DFT results

r2SCAN+rVV10 gives the reaction Hf(OiPr)4 → C12H27HfO4* + H* (by C-H scission; Hf(OiPr)4 = tetraisopropoxohafnium) at a full inhibitor layer of aniline (bound by aniline → C6H6N* + ½ H2; 1.9 per nm²) on Ru(0001) (clean surface) (1.57 nm² of surface per supercell) (remark: an unconfirmed saddle) a q_Bader of the reacting Ru atom at the transition state of 0.04 e, a q_Bader of the reacting C atom at the transition state of 0.49 e and a q_Bader of the reacting H atom at the transition state of -0.11 e.